Task: estimate the HSE06+D3(BJ) result for S (C2/m, no. 12).
Answer: lowest optical phonon at the zone centre (negative if imaginary) -124.6 cm⁻¹